DFT results

[r2SCAN+rVV10] Tl2PbHgTe4 (C222): shear modulus of elasticity = 7 GPa, Young's modulus = 19 GPa
[r²SCAN] IrOsSbTe3 (P21): shear modulus of elasticity = 93 GPa, Young's modulus = 227 GPa
[r²SCAN] delafossite-type CuNbN2: shear modulus of elasticity = 62.2 GPa, Young's modulus = 170 GPa
[r²SCAN] alpha-spodumene (LiAlSi2O6), NM calculation: shear modulus of elasticity = 85 GPa, Young's modulus = 215 GPa; vs expt.: LiAlSi2O6 (keatite type, P41212): Young's modulus 118 GPa (ceramic); LiAlSi2O6 (spodumene, C2/c): shear modulus 72 GPa (single crystal, 298 K, isotropic aggregate value)
[r²SCAN] orthorhombic barium cerate (Pnma): shear modulus of elasticity = 34 GPa, Young's modulus = 93 GPa
[r²SCAN] EuPdAg4 (R3m): shear modulus of elasticity = 33 GPa, Young's modulus = 88 GPa
[r²SCAN] Pb2AlTaO6 (Fm-3m): shear modulus of elasticity = 101 GPa, Young's modulus = 257 GPa
[r²SCAN] YRhIr (Imma): shear modulus of elasticity = 80 GPa, Young's modulus = 210 GPa
[r²SCAN] sodium lutetium sulfide (NaLuS2) (R-3m): shear modulus of elasticity = 37 GPa, Young's modulus = 89 GPa
[r2SCAN+rVV10] VO(OH) (P212121): shear modulus of elasticity = 94 GPa, Young's modulus = 237 GPa
[r2SCAN+U] CoBO3 (R-3c): shear modulus of elasticity = 162 GPa, Young's modulus = 397 GPa
[r2SCAN+rVV10] SbO2F (Cmc21): shear modulus of elasticity = 30 GPa, Young's modulus = 78 GPa